At the HSE12s level, V3Cr2W7 (Immm) ((100) plane strained biaxially by +1.2%) shows an electronic DOS in a window of about ±0.4 eV centered on the Fermi energy of 0.435 states/eV per atom, an energy relative to the unstrained structure of 5.553 meV atom⁻¹ and a direction-averaged in-plane stress σip (positive for tension) of 5.086 GPa.